Computed values

With GW (G₀W₀@PBE), we obtain for Sc$_2$AlN$_3$ (space group C2/m, monoclinic) (keeping the Sc$_2$GaN$_3$ lattice) a calculated band gap of 1.37 eV.
Calculations on Cu$_2$ZnCl$_4$ (space group P$\bar{4}$2m, tetragonal) with r2SCAN yield a calculated band gap of 1.70 eV.
Calculations on Al4P3Sb (space group Amm2) (+2% uniaxial strain along [100]) with B1WC yield a calculated band gap of 1.34 eV.
Calculations on Ca$_2$Pt$_5$AuAl$_4$ (space group Cmmm, orthorhombic) (uniaxial strain ε = +0.75% along [001]) with HSE12 yield a calculated band gap of 0.00 eV.
With TASK, we obtain for RbCsMgBr3Cl (space group Imm2) a calculated band gap of 6.84 eV.
Calculations on LuSbO4 (space group C2/c) with revPBE0+SOC yield a calculated band gap of 4.80 eV.
Calculations on Ti2Ge5C7 (space group R3m) (+2.4% biaxial strain in the (0001) plane) with rev-vdW-DF2 yield a calculated band gap of 1.02 eV.
Calculations on BeCd$_2$ZnSe$_4$ (space group R3m, rhombohedral) with HSE06 yield a calculated band gap of 1.93 eV.
With HSE06, we obtain for CdHgZn$_3$Te$_5$ (space group Imm2, orthorhombic) a calculated band gap of 1.45 eV.
Calculations on V4CrMn (space group P4/mmm) with HSEsol yield a calculated band gap of 0.00 eV.
With HSEsol, we obtain for In$_2$GaAsSb$_2$ (space group P3m1, trigonal) ((0001) biaxial strain, ε = +0.75%) a calculated band gap of 0.00 eV.
With PBEsol, we obtain for MgSn$_2$ (space group C2/m, monoclinic) (keeping the InSn$_2$ lattice) a calculated band gap of 0.00 eV.
With HSE06, we obtain for CuAgBa2As2 (space group P-6m2) a calculated band gap of 0.59 eV.
With PBEsol, we obtain for Y2GeS (space group I-42d) (remark: doubtful: the gap is so narrow that the bands may be crossed or inverted) a calculated band gap of 0.13 eV.
Calculations on Ba2Sc2O5 (space group C2/m) with DD-r2SCANH yield a calculated band gap of 6.08 eV.
With LDA, we obtain for AsSeCl (space group P3m1, trigonal) (1 GPa) a calculated band gap of 0.89 eV.